Crystal & Space group & Case & Method & Remark & Result \\
\hline
Mn2RuGa3 & #123 & - & r2SCAN+rVV10 & - & average DOS within approximately ±0.4 eV of the Fermi level 0.524 states/eV per atom; electron spin polarization in an energy window around E_F -39.67 %; highest spin moment of any atom 3.611 μ_B \\
Nb6C2N & #149 & - & LDA & - & average DOS within approximately ±0.4 eV of the Fermi level 0.407 states/eV per atom; energy of mixing ΔE_mix (reference states: Nb2N and Nb2C, both in space group P-31m) -12.57 meV atom⁻¹ \\
FeAlGe & #129 & - & r2SCAN & - & average DOS within approximately ±0.4 eV of the Fermi level 0.566 states/eV per atom \\
Ti2Nb2SeS & #74 & - & LDA & - & average DOS within approximately ±0.4 eV of the Fermi level 0.632 states/eV per atom \\
RhCu5 & #10 & - & LDA & - & average DOS within approximately ±0.4 eV of the Fermi level 0.536 states/eV per atom \\
Ta2CSe2 & #12 & - & r2SCAN+D3(BJ)+SOC & - & average DOS within approximately ±0.4 eV of the Fermi level 0.206 states/eV per atom \\
Sn7Ge4Si & #156 & +1.6% biaxial strain in the (0001) plane & PBEsol+D3(BJ) & - & average DOS within approximately ±0.4 eV of the Fermi level 0.131 states/eV per atom \\
B2 NiMn & Pm-3m & - & mBEEF & - & average DOS within approximately ±0.4 eV of the Fermi level 0.462 states/eV per atom; electron spin polarization in an energy window around E_F -31.24 %; highest spin moment of any atom 3.878 μ_B \\
Sc2Co2MnFeGe4 & C222 & - & MS2 & not the ground state & average DOS within approximately ±0.4 eV of the Fermi level 0.560 states/eV per atom; electron spin polarization in an energy window around E_F 2.22 %; highest spin moment of any atom 2.766 μ_B \\
Pt4S3Se5 & #156 & +2% biaxial strain in the (0001) plane & r2SCAN & - & average DOS within approximately ±0.4 eV of the Fermi level 0.215 states/eV per atom \\
Ta4Pt & #69 & - & LDA & - & average DOS within approximately ±0.4 eV of the Fermi level 1.008 states/eV per atom \\
Zr8AgAuIn2 & #12 & +3% biaxial strain in the (001) plane & r2SCAN & - & average DOS within approximately ±0.4 eV of the Fermi level 0.956 states/eV per atom; mean in-plane stress (negative in compression) 0.886 GPa \\